Computed values

optB86b-vdW predicts that TiAu4Al (Cmmm) has a mean density of states in a window of roughly ±0.2 eV centred on EF of 0.307 states/eV per atom.
PET-OMAD-S (machine-learned potential) predicts that In₄Ga₂P₃As₃ (No. 156) has a bulk modulus B0 of 61 GPa.
HSE06 gives Zr2VMo (Fm-3m) (remark: not the ground state; doubtful) a bulk modulus B0 of 135 GPa.
r2SCAN gives SrRu₂GeAs (No. 107) an a of 4.253 Å, a lattice parameter c of 10.62 Å, a density of 7.559 g/cm3, a mean nearest-neighbour distance of 2.608 Å, a shortest As–X distance (X in the first shell) of 2.419 Å and a longest As–X distance (X = first-shell neighbor) of 2.419 Å.
r2SCAN predicts that RaTe₂ (No. 15) has an electron effective mass of 0.16 m₀.
PBEsol gives KIO₃ (No. 161) an average ε∞ of 3.923, a directionally averaged long-wavelength refractive index of 1.981 and a ne − no of -0.157. In the lab, KIO3 (monoclinic) shows a refractive index of 1.832 (single crystal, at 589 nm, greatest principal value).
HSE06 gives FeCr₂S₄ (No. 12) (under biaxial strain of -2.4% in the (001) plane) a strain energy Es of 11.69 meV atom⁻¹ and a mean in-plane stress (negative in compression) of -6.355 GPa.
PBEsol gives MgZn₄STe₄ (No. 82) (remark: without LO-TO splitting) an ω_max(Γ) of 284 1/cm.
LDA gives Li₃TbBi₂ (No. 164) a mean density of states in a window of roughly ±0.2 eV centred on EF of 2.848 states/eV per atom, a near-EF spin polarization of -97.09 % and a maximum local spin moment of 5.760 μB.
mTASK predicts that SrCaO4 (P2/c) has an electron effective mass of 1.48 m₀.
r²SCAN+D4 predicts that BaAl₂Te₂Se₂ (No. 30) (remark: doubtful: it includes the strain energy of another functional's geometry) has an E_f of -1.27 eV atom⁻¹.
r2SCAN gives Al₂PSb (No. 160) (at a pressure of 1 GPa) (remark: without LO-TO splitting) an ω_max(Γ) of 426 1/cm.